Relaxed structures from a DFT study of a Ga vacancy near the interface of HfO2 on GaN(0001)

They can include metastable forms and reference structures, such as a clean host or a free molecule. Learned potentials proposed many of the starting structures, and made any amorphous part.

A periodic cell (Ga74H4Hf36N75O73, net moment 3 μB), relaxed in r2SCAN:
262
Lattice="11.4785 0 0 -0.4415 11.47 0 0.3635 -0.1144 23.3649" pbc="T T T"
N 6.709 0.411 0.08
N 8.932 2.591 0.068
N 5.771 3.358 0.076
N 2.556 3.968 0.099
N 10.966 4.721 0.142
N 4.888 6.366 0.1
N 1.827 7.021 0.123
N 10.242 7.869 0.088
N 0.987 10.245 0.107
N 0.555 1.577 0.17
N 6.991 8.627 0.198
N 4.158 9.337 0.205
N 8 5.628 0.26
N 9.317 10.918 0.32
N 3.656 0.969 0.35
Ga 4.362 4.554 0.701
Ga 0.547 8.424 0.687
Ga 8.806 9.07 0.708
Ga 2.789 10.585 0.748
Ga 8.472 0.836 0.778
Ga 10.718 2.902 0.795
Ga 7.536 3.778 0.771
Ga 1.252 5.256 0.778
Ga 9.824 6.105 0.811
Ga 5.832 10.07 0.83
Ga 5.381 1.612 0.865
Ga 2.231 2.193 0.874
Ga 6.62 6.851 0.928
Ga 3.55 7.595 0.865
Ga -0.35 11.376 0.974
N 8.456 0.751 2.749
N 7.563 3.804 2.749
N 4.433 4.559 2.704
N 0.499 8.382 2.7
N 8.867 9.126 2.715
N 2.717 10.658 2.745
N 5.365 1.527 2.8
N 2.254 2.243 2.816
N 10.663 2.99 2.774
N 1.344 5.306 2.751
N 9.76 6.091 2.768
N 6.653 6.845 2.837
N 3.565 7.608 2.804
N 5.816 9.964 2.789
N -0.39 11.405 2.875
Ga 6.699 0.261 3.422
Ga 3.594 0.967 3.398
Ga 8.889 2.523 3.401
Ga 5.783 3.322 3.385
Ga 2.686 4.043 3.381
Ga 11.065 4.788 3.388
Ga 8.005 5.577 3.421
Ga 4.878 6.316 3.405
Ga 1.783 7.093 3.371
Ga 10.205 7.883 3.366
Ga 7.117 8.654 3.403
Ga 4.046 9.411 3.381
Ga 0.97 10.133 3.407
Ga 9.295 10.9 3.405
Ga 0.49 1.738 3.452
N 5.787 3.296 5.345
N 2.695 4.047 5.343
N 10.193 7.869 5.339
N 4.029 9.398 5.342
N 6.687 0.225 5.368
N 3.585 0.975 5.355
N 0.482 1.749 5.398
N 8.884 2.513 5.369
N 11.068 4.805 5.356
N 7.994 5.579 5.378
N 4.896 6.332 5.353
N 1.796 7.097 5.362
N 7.111 8.633 5.367
N 0.94 10.149 5.364
N 9.31 10.909 5.364
Ga 3.567 7.615 5.946
Ga 8.448 0.723 6.01
Ga 5.356 1.497 5.966
Ga 2.261 2.256 5.978
Ga 10.643 3.031 6.027
Ga 7.557 3.789 5.991
Ga 4.457 4.557 5.985
Ga 1.359 5.313 5.964
Ga 9.762 6.091 6.006
Ga 6.657 6.855 6.004
Ga 0.475 8.368 5.978
Ga 8.873 9.134 6.02
Ga 5.788 9.907 5.996
Ga 2.705 10.66 5.991
Ga 11.079 11.423 5.994
N 5.365 1.478 7.909
N 2.263 2.247 7.928
N 7.562 3.778 7.945
N 4.47 4.551 7.934
N 1.302 5.093 7.897
N 3.782 7.674 7.872
N 0.288 8.524 7.9
N 2.693 10.661 7.944
N 11.512 -0.022 7.952
N 8.449 0.706 7.965
N 10.647 3.034 8.003
N 9.747 6.087 7.977
N 6.651 6.856 7.971
N 8.859 9.143 7.983
N 5.78 9.904 7.951
Ga 3.605 0.983 8.546
Ga 5.788 3.252 8.543
Ga 6.674 0.208 8.594
Ga 0.511 1.744 8.604
Ga 8.868 2.485 8.587
Ga 2.741 4.011 8.587
Ga 7.973 5.57 8.588
Ga 4.892 6.305 8.639
Ga 7.09 8.647 8.643
Ga 4.018 9.428 8.634
Ga 0.93 10.199 8.604
Ga 11.038 4.838 8.684
Ga 10.133 7.849 8.689
Ga 9.331 10.913 8.651
N 6.673 0.183 10.535
N 3.621 0.979 10.465
N 5.78 3.239 10.466
N 2.742 4.014 10.508
N 7.944 5.568 10.531
N 0.903 10.178 10.522
N 0.54 1.746 10.571
N 8.867 2.462 10.551
N 4.833 6.34 10.588
N 10.135 7.863 10.627
N 7.077 8.663 10.59
N 3.992 9.388 10.572
N 9.35 10.917 10.614
N 11.068 4.831 10.667
Ga 2.348 2.236 11.142
Ga 10.645 3.003 11.086
Ga 7.52 3.761 11.053
N 1.706 7.083 11.149
Ga 2.674 10.695 11.11
Ga 8.414 0.654 11.183
Ga 5.371 1.474 11.173
Ga 4.499 4.51 11.172
Ga 1.439 5.237 11.205
Ga 6.635 6.879 11.153
Ga 3.509 7.636 11.25
Ga 0.409 8.44 11.188
Ga 11.549 -0.034 11.283
Ga 9.665 6.097 11.316
Ga 5.74 9.925 11.291
Ga 8.834 9.147 11.363
O 10.594 2.809 12.937
O 7.51 3.649 12.91
H 8.807 9.24 12.91
O 2.493 10.998 12.886
O 5.36 1.265 12.971
O 2.507 2.317 13.021
O 4.837 4.229 12.981
O 2.103 5.14 13.024
O 6.414 6.888 12.988
O 0.309 0.103 13.141
O 8.303 0.618 13.099
O 9.179 6.209 13.076
O 0.517 8.696 13.072
O 5.652 9.933 13.144
O 3.436 7.924 13.164
Hf 1.56 7.048 13.757
Hf 8.817 2.472 13.918
Hf 0.71 1.943 13.994
Hf 6.509 5.1 14.096
Hf 3.901 0.821 14.174
Hf 5.175 8.033 14.223
Hf 3.413 4.381 14.417
Hf 1.217 10.181 14.365
O 4.751 6.045 14.649
O 11.439 5.993 14.631
Hf 6.877 11.098 14.638
O 8.886 4.134 15.048
Hf 9.443 6.217 15.009
O 6.848 9.027 14.982
O 1.861 0.815 15.18
O 1.504 3.405 15.228
O 3.08 10.467 15.196
O 10.448 1.884 15.384
O 2.412 5.965 15.392
O 1.451 8.277 15.444
O 7.741 1.717 15.521
O 3.993 2.519 15.475
O 5.567 0.397 15.553
O 7.438 6.353 15.586
O 6.016 4.106 15.774
O 11.315 10.182 15.818
O 8.552 10.756 15.882
O 4.316 8.403 16.137
O 9.7 7.961 16.226
Hf 0.703 4.981 16.284
Hf 10.712 0.207 16.682
Hf 5.999 2.235 16.697
Hf 7.848 8.868 16.668
O 9.987 5.277 16.825
Hf 9.362 3.169 16.905
Hf 4.197 10.412 16.865
Hf 2.517 2.237 17.041
Hf 2.974 7.159 16.971
O 6.248 10.187 17.14
Hf 0.006 8.609 17.163
O 2.458 4.385 17.316
O 4.66 5.89 17.308
Hf 6.682 5.486 17.415
O 0.712 6.608 17.503
O 0.838 1.237 17.561
O 7.531 3.469 17.583
O 11.392 3.664 17.627
O 3.543 0.532 17.723
O 2.063 8.931 17.843
O 6.905 7.529 17.917
O 9.797 1.469 18.046
O 4.423 2.846 18.112
O 10.646 10.225 18.201
O 6.119 0.936 18.351
O 8.215 9.598 18.672
Hf 3.825 4.758 18.781
Hf 10.417 5.632 18.835
O 8.436 5.814 18.787
O 4.435 9.862 18.861
O 3.053 6.743 19.055
O 10.423 7.665 19.119
Hf 11.518 2.293 19.19
O 5.866 4.873 19.248
Hf 6.394 10.587 19.164
O 2.114 2.793 19.313
Hf 4.335 1.154 19.619
O 10.05 3.742 19.63
Hf 7.943 7.596 19.707
Hf 2.858 8.943 19.698
Hf 9.655 10.505 19.953
O 11.416 0.59 20.313
O 8.367 0.197 20.436
O 6.457 8.936 20.436
O 2.355 10.729 20.364
O 5.719 0.075 20.748
O 5.542 2.524 20.694
O 1.318 5.159 20.735
O 1.349 7.93 20.835
O 3.879 4.727 20.942
O 9.043 8.77 21.007
O 10.041 5.921 21.062
O 4.005 7.933 21.11
Hf 6.141 4.43 21.151
O 6.903 6.472 21.167
O 11.166 9.884 21.247
O 2.942 1.512 21.311
O 11.66 2.88 21.288
O 7.921 3.445 21.269
Hf 10.839 7.846 21.286
Hf 2.128 3.371 21.403
Hf 2.621 6.46 21.401
Hf 7.092 1.36 21.502
Hf 1.442 -0.04 21.61
Hf 9.972 3.951 21.657
Hf 5.785 8.029 22.036
H 8.257 5.752 22.633
H 3.983 0.961 22.697
H 9.784 10.807 22.674

A periodic cell (Ga74H4Hf36N75O73, charge +1, net moment 4 μB), relaxed in r2SCAN:
262
Lattice="11.4785 0 0 -0.4415 11.47 0 0.3635 -0.1144 23.3649" pbc="T T T"
N 6.71 0.415 0.077
N 8.937 2.598 0.068
N 5.77 3.368 0.072
N 2.554 3.97 0.105
N 10.969 4.722 0.137
N 4.886 6.371 0.105
N 1.825 7.022 0.124
N 10.242 7.871 0.091
N 0.987 10.249 0.106
N 0.558 1.582 0.168
N 6.99 8.631 0.198
N 4.157 9.34 0.212
N 8.002 5.631 0.257
N 9.318 10.922 0.319
N 3.66 0.972 0.358
Ga 4.361 4.56 0.705
Ga 0.548 8.426 0.687
Ga 8.806 9.075 0.709
Ga 8.474 0.842 0.775
Ga 10.721 2.906 0.798
Ga 7.537 3.783 0.771
Ga 1.251 5.26 0.783
Ga 9.826 6.105 0.81
Ga 5.834 10.076 0.83
Ga 2.789 10.591 0.752
Ga 5.384 1.619 0.865
Ga 2.235 2.194 0.88
Ga 6.623 6.854 0.93
Ga 3.546 7.597 0.869
Ga -0.349 11.381 0.976
N 8.46 0.757 2.746
N 7.567 3.81 2.747
N 4.436 4.564 2.706
N 0.503 8.388 2.701
N 8.871 9.132 2.715
N 2.72 10.664 2.747
N 5.37 1.534 2.799
N 2.257 2.248 2.82
N 10.667 2.996 2.775
N 1.347 5.312 2.755
N 9.764 6.096 2.767
N 6.658 6.85 2.837
N 3.568 7.614 2.808
N 5.82 9.971 2.788
N -0.386 11.411 2.875
Ga 6.704 0.268 3.419
Ga 3.6 0.974 3.396
Ga 8.893 2.529 3.399
Ga 5.789 3.328 3.384
Ga 2.69 4.048 3.38
Ga 11.068 4.794 3.388
Ga 8.01 5.582 3.418
Ga 4.883 6.322 3.403
Ga 1.786 7.099 3.37
Ga 10.209 7.888 3.362
Ga 7.121 8.659 3.4
Ga 4.05 9.418 3.379
Ga 0.973 10.14 3.405
Ga 9.298 10.906 3.402
Ga 0.493 1.744 3.452
N 5.796 3.303 5.345
N 2.701 4.054 5.344
N 10.199 7.875 5.339
N 4.038 9.406 5.341
N 6.695 0.233 5.366
N 3.593 0.983 5.354
N 0.488 1.757 5.399
N 8.891 2.52 5.369
N 11.074 4.811 5.357
N 8.002 5.585 5.377
N 4.905 6.339 5.354
N 1.803 7.105 5.365
N 7.12 8.64 5.365
N 0.946 10.158 5.364
N 9.317 10.917 5.364
Ga 3.577 7.623 5.939
Ga 8.455 0.731 6.006
Ga 5.364 1.504 5.962
Ga 2.267 2.262 5.972
Ga 10.648 3.038 6.023
Ga 7.565 3.796 5.987
Ga 4.466 4.563 5.978
Ga 1.365 5.318 5.958
Ga 9.768 6.098 6
Ga 6.667 6.862 5.997
Ga 0.481 8.377 5.97
Ga 8.88 9.142 6.014
Ga 5.799 9.916 5.988
Ga 2.712 10.669 5.982
Ga 11.084 11.431 5.988
N 5.375 1.485 7.907
N 2.271 2.254 7.926
N 7.572 3.788 7.945
N 4.481 4.557 7.931
N 1.31 5.1 7.896
N 3.797 7.684 7.869
N 0.295 8.535 7.897
N 5.796 9.914 7.946
N 2.703 10.672 7.939
N 11.519 -0.012 7.951
N 8.459 0.715 7.964
N 10.655 3.042 8.005
N 9.755 6.094 7.977
N 6.668 6.864 7.968
N 8.871 9.152 7.982
Ga 3.616 0.994 8.54
Ga 5.801 3.259 8.537
Ga 6.685 0.218 8.59
Ga 0.519 1.754 8.6
Ga 8.874 2.494 8.586
Ga 2.753 4.015 8.574
Ga 7.983 5.576 8.588
Ga 4.913 6.309 8.62
Ga 7.102 8.654 8.639
Ga 4.034 9.445 8.616
Ga 0.941 10.216 8.588
Ga 9.339 10.924 8.647
Ga 11.042 4.845 8.675
Ga 10.138 7.854 8.679
N 6.685 0.195 10.535
N 3.63 0.992 10.461
N 5.794 3.248 10.463
N 2.756 4.022 10.501
N 7.963 5.575 10.537
N 0.919 10.193 10.514
N 0.549 1.759 10.572
N 8.874 2.471 10.554
N 4.862 6.34 10.572
N 10.154 7.866 10.625
N 7.093 8.671 10.591
N 4.012 9.411 10.557
N 9.36 10.926 10.614
N 11.081 4.845 10.671
N 1.758 7.102 10.931
Ga 2.357 2.241 11.145
Ga 10.648 3.008 11.088
Ga 7.53 3.769 11.061
Ga 2.691 10.71 11.107
Ga 8.423 0.662 11.188
Ga 5.381 1.484 11.169
Ga 4.516 4.515 11.158
Ga 1.44 5.204 11.198
Ga 6.661 6.885 11.158
Ga 3.597 7.66 11.221
Ga 0.4 8.482 11.171
Ga 11.555 -0.017 11.276
Ga 9.673 6.105 11.331
Ga 5.759 9.941 11.288
Ga 8.844 9.159 11.363
O 10.581 2.803 12.937
O 7.502 3.66 12.921
H 8.832 9.236 12.911
O 2.486 11.015 12.88
O 5.347 1.278 12.966
O 2.493 2.361 13.025
O 4.81 4.225 12.971
O 2.068 5.238 12.987
O 6.396 6.891 12.989
O 0.578 8.639 13.035
O 0.312 0.089 13.137
O 8.289 0.611 13.107
O 9.205 6.222 13.093
O 3.384 7.875 13.097
O 5.619 9.922 13.138
Hf 8.802 2.466 13.928
Hf 1.523 7.045 13.9
Hf 0.688 1.942 14.002
Hf 6.478 5.101 14.104
Hf 3.903 0.829 14.176
Hf 5.14 8.038 14.207
Hf 3.388 4.359 14.401
Hf 1.214 10.203 14.368
O 4.72 6.04 14.634
O 11.428 5.981 14.675
Hf 6.873 11.088 14.657
Hf 9.423 6.195 15.036
O 6.816 9.006 14.976
O 8.893 4.118 15.066
O 1.857 0.807 15.169
O 1.488 3.42 15.203
O 3.07 10.456 15.183
O 10.445 1.861 15.38
O 2.415 5.934 15.435
O 7.738 1.702 15.534
O 3.969 2.531 15.47
O 1.447 8.283 15.485
O 5.552 0.399 15.55
O 7.424 6.342 15.591
O 6.005 4.1 15.777
O 11.31 10.162 15.819
O 8.542 10.728 15.873
O 4.288 8.389 16.124
O 9.687 7.943 16.241
Hf 0.693 4.951 16.33
Hf 10.699 0.186 16.686
Hf 5.991 2.228 16.713
Hf 7.825 8.84 16.665
Hf 9.351 3.147 16.924
O 9.985 5.256 16.853
Hf 4.188 10.402 16.864
Hf 2.973 7.144 17.016
Hf 2.506 2.215 17.062
O 6.238 10.184 17.122
Hf -0.014 8.598 17.204
O 4.643 5.869 17.314
O 2.432 4.357 17.354
Hf 6.666 5.473 17.431
O 0.712 6.596 17.521
O 0.83 1.2 17.562
O 7.517 3.459 17.593
O 11.389 3.604 17.61
O 3.539 0.52 17.717
O 6.878 7.517 17.919
O 2.046 8.915 17.871
O 9.783 1.442 18.049
O 4.417 2.835 18.112
O 10.632 10.218 18.208
O 6.106 0.923 18.352
O 8.199 9.583 18.665
Hf 3.819 4.737 18.803
O 8.421 5.815 18.798
O 4.429 9.837 18.848
Hf 10.399 5.635 18.859
O 3.062 6.732 19.078
O 10.425 7.669 19.117
Hf 11.513 2.268 19.198
Hf 6.381 10.577 19.16
O 2.117 2.731 19.317
O 5.857 4.861 19.256
Hf 4.313 1.148 19.634
O 10.047 3.729 19.621
Hf 7.917 7.595 19.715
Hf 2.85 8.949 19.721
Hf 9.638 10.492 19.96
O 11.393 0.579 20.327
O 8.351 0.179 20.43
O 6.44 8.931 20.439
O 2.351 10.745 20.357
O 5.703 0.061 20.745
O 5.531 2.513 20.697
O 1.337 5.134 20.71
O 1.341 7.915 20.838
O 3.882 4.71 20.956
O 9.033 8.758 21.007
O 10.048 5.912 21.06
O 3.992 7.936 21.127
Hf 6.14 4.417 21.167
O 6.891 6.465 21.172
O 11.163 9.876 21.246
O 2.942 1.506 21.334
O 11.654 2.872 21.285
O 7.917 3.428 21.264
Hf 10.834 7.844 21.297
Hf 2.121 3.359 21.427
Hf 2.62 6.449 21.402
Hf 7.08 1.345 21.497
Hf 1.434 -0.042 21.619
Hf 9.967 3.936 21.659
Hf 5.778 8.026 22.049
H 8.258 5.756 22.631
H 3.982 0.964 22.704
H 9.787 10.812 22.673

A periodic cell (Ga74H4Hf36N75O73, charge +2, net moment 3 μB), relaxed in r2SCAN:
262
Lattice="11.4785 0 0 -0.4415 11.47 0 0.3635 -0.1144 23.3649" pbc="T T T"
N 6.705 0.417 0.07
N 8.933 2.594 0.074
N 5.767 3.364 0.065
N 2.548 3.967 0.101
N 10.956 4.714 0.137
N 4.887 6.36 0.092
N 1.8 7.01 0.096
N 10.23 7.864 0.09
N 0.965 10.248 0.114
N 0.542 1.569 0.177
N 6.964 8.619 0.169
N 7.99 5.629 0.26
N 9.297 10.915 0.31
N 3.645 0.979 0.371
N 4.082 9.36 0.356
Ga 4.354 4.544 0.7
Ga 0.535 8.418 0.689
Ga 8.801 9.066 0.698
Ga 8.473 0.848 0.778
Ga 10.714 2.902 0.81
Ga 7.533 3.779 0.774
Ga 1.236 5.253 0.768
Ga 9.816 6.097 0.812
Ga 3.505 7.517 0.843
Ga 5.879 10.103 0.781
Ga 2.694 10.656 0.839
Ga 5.372 1.625 0.861
Ga 2.213 2.206 0.885
Ga 6.61 6.836 0.945
Ga -0.381 11.377 0.983
N 8.44 0.754 2.742
N 7.554 3.808 2.746
N 4.423 4.563 2.699
N 1.335 5.313 2.744
N 0.487 8.389 2.698
N 8.848 9.13 2.701
N 5.785 9.964 2.737
N 5.354 1.536 2.793
N 2.24 2.251 2.822
N 10.654 2.994 2.779
N 9.752 6.094 2.765
N 6.643 6.848 2.838
N 3.555 7.614 2.779
N 2.692 10.674 2.788
N 11.07 11.409 2.879
Ga 6.682 0.269 3.407
Ga 3.586 0.994 3.415
Ga 8.879 2.527 3.404
Ga 5.777 3.33 3.386
Ga 2.675 4.052 3.381
Ga 11.058 4.793 3.39
Ga 8.002 5.577 3.423
Ga 4.867 6.318 3.404
Ga 1.767 7.097 3.368
Ga 10.19 7.886 3.361
Ga 7.102 8.656 3.393
Ga 4.026 9.412 3.386
Ga 0.938 10.136 3.427
Ga 9.277 10.904 3.406
Ga 0.478 1.742 3.46
N 5.785 3.304 5.343
N 2.691 4.056 5.341
N 4.89 6.341 5.348
N 10.186 7.877 5.333
N 4.025 9.405 5.336
N 6.679 0.227 5.351
N 3.582 0.987 5.362
N 0.477 1.757 5.402
N 8.878 2.519 5.368
N 11.063 4.813 5.356
N 7.991 5.587 5.375
N 1.792 7.106 5.359
N 7.103 8.644 5.351
N 0.931 10.158 5.374
N 9.303 10.916 5.362
Ga 3.564 7.621 5.944
Ga 8.441 0.73 6.004
Ga 5.356 1.506 5.963
Ga 2.255 2.267 5.98
Ga 10.637 3.039 6.026
Ga 7.554 3.797 5.99
Ga 4.454 4.563 5.98
Ga 1.355 5.319 5.957
Ga 9.758 6.099 6.002
Ga 6.655 6.863 5.994
Ga 0.467 8.375 5.973
Ga 8.867 9.142 6.013
Ga 5.786 9.916 5.991
Ga 2.7 10.671 5.986
Ga 11.069 11.434 5.996
N 5.37 1.488 7.905
N 2.265 2.259 7.93
N 7.566 3.791 7.944
N 4.475 4.559 7.93
N 1.304 5.101 7.894
N 3.792 7.687 7.869
N 0.288 8.539 7.898
N 5.788 9.916 7.943
N 2.696 10.676 7.94
N 11.512 -0.009 7.953
N 8.451 0.718 7.96
N 10.65 3.046 8.004
N 9.75 6.098 7.975
N 6.661 6.868 7.961
N 8.862 9.154 7.977
Ga 3.611 0.998 8.542
Ga 5.796 3.261 8.539
Ga 6.679 0.22 8.589
Ga 0.514 1.757 8.603
Ga 8.869 2.497 8.585
Ga 2.748 4.019 8.579
Ga 7.978 5.58 8.586
Ga 4.909 6.311 8.621
Ga 7.095 8.657 8.638
Ga 4.027 9.449 8.618
Ga 0.935 10.219 8.593
Ga 9.332 10.925 8.646
Ga 11.036 4.848 8.677
Ga 10.13 7.858 8.68
N 6.684 0.199 10.532
N 3.63 0.999 10.464
N 5.793 3.251 10.464
N 2.754 4.029 10.505
N 7.962 5.58 10.535
N 0.917 10.197 10.517
N 0.549 1.763 10.573
N 8.875 2.477 10.552
N 4.862 6.344 10.572
N 10.153 7.871 10.625
N 7.091 8.674 10.588
N 4.009 9.416 10.556
N 9.36 10.928 10.61
N 11.082 4.85 10.67
N 1.758 7.107 10.939
Ga 2.356 2.247 11.147
Ga 10.649 3.013 11.089
Ga 7.53 3.774 11.058
Ga 2.69 10.716 11.106
Ga 8.424 0.667 11.177
Ga 5.383 1.488 11.171
Ga 4.516 4.518 11.159
Ga 1.439 5.208 11.208
Ga 6.66 6.889 11.155
Ga 3.598 7.665 11.22
Ga 0.398 8.487 11.176
Ga 11.553 -0.011 11.278
Ga 9.675 6.109 11.326
Ga 5.758 9.945 11.282
Ga 8.842 9.164 11.361
O 10.593 2.811 12.939
O 7.509 3.667 12.919
H 8.828 9.242 12.91
O 2.491 11.028 12.879
O 5.365 1.276 12.972
O 2.498 2.376 13.029
O 4.815 4.228 12.973
O 2.072 5.247 12.999
O 6.399 6.893 12.988
O 0.589 8.644 13.041
O 0.319 0.101 13.141
O 8.303 0.617 13.092
O 9.219 6.221 13.09
O 3.392 7.879 13.099
O 5.621 9.929 13.132
Hf 8.809 2.473 13.919
Hf 1.54 7.057 13.913
Hf 0.7 1.953 14.005
Hf 6.486 5.103 14.103
Hf 3.914 0.832 14.177
Hf 5.146 8.037 14.204
Hf 3.397 4.367 14.4
Hf 1.22 10.215 14.362
O 4.729 6.04 14.641
Hf 6.873 11.098 14.624
O 11.447 5.988 14.684
Hf 9.439 6.194 15.028
O 6.818 9.015 14.964
O 8.905 4.118 15.068
O 1.871 0.815 15.169
O 1.501 3.423 15.23
O 3.079 10.454 15.178
O 10.453 1.871 15.388
O 7.734 1.697 15.508
O 3.985 2.537 15.469
O 2.432 5.951 15.455
O 1.444 8.294 15.503
O 5.561 0.389 15.553
O 7.44 6.341 15.579
O 6.021 4.105 15.787
O 11.317 10.175 15.816
O 8.545 10.738 15.864
O 4.29 8.382 16.131
O 9.708 7.949 16.232
Hf 0.714 4.971 16.339
Hf 7.844 8.852 16.634
Hf 10.701 0.192 16.683
Hf 6.012 2.221 16.707
O 10.011 5.261 16.846
Hf 9.378 3.157 16.919
Hf 4.196 10.398 16.858
Hf 2.998 7.146 17.05
Hf 2.52 2.222 17.055
O 6.242 10.16 17.133
Hf 0.004 8.607 17.187
O 4.663 5.882 17.34
O 2.449 4.378 17.379
Hf 6.695 5.46 17.421
O 0.838 1.218 17.554
O 7.541 3.439 17.583
O 11.409 3.64 17.65
O 0.731 6.604 17.562
O 3.541 0.514 17.705
O 6.931 7.502 17.893
O 2.07 8.91 17.897
O 9.802 1.448 18.052
O 4.431 2.826 18.108
O 10.663 10.218 18.21
O 6.108 0.909 18.355
O 8.23 9.579 18.647
Hf 3.859 4.713 18.802
O 8.446 5.771 18.789
Hf 10.433 5.602 18.866
O 4.431 9.858 18.858
O 10.355 7.648 19.127
Hf 6.398 10.56 19.15
Hf 11.529 2.263 19.198
O 5.89 4.826 19.248
O 3.151 6.773 19.162
O 2.151 2.703 19.32
Hf 4.306 1.109 19.623
O 10.057 3.709 19.639
Hf 8.01 7.587 19.643
Hf 2.866 8.988 19.75
Hf 9.655 10.484 19.955
O 11.38 0.587 20.345
O 2.341 10.788 20.338
O 8.358 0.156 20.421
O 6.467 8.873 20.382
O 5.532 2.483 20.692
O 1.357 5.138 20.68
O 5.71 0.03 20.751
O 1.337 7.916 20.811
O 3.906 4.709 20.956
O 9.038 8.763 21.022
O 10.071 5.894 21.069
O 6.945 6.422 21.14
Hf 6.162 4.357 21.151
O 11.182 9.873 21.241
O 11.689 2.877 21.291
O 7.931 3.385 21.259
Hf 2.639 6.458 21.343
Hf 10.836 7.84 21.299
O 3.987 8.074 21.297
O 2.95 1.504 21.364
Hf 2.154 3.363 21.41
Hf 7.089 1.317 21.478
Hf 1.418 -0.017 21.626
Hf 9.986 3.92 21.665
Hf 5.894 7.911 21.977
H 8.258 5.745 22.631
H 3.948 0.958 22.716
H 9.768 10.813 22.663
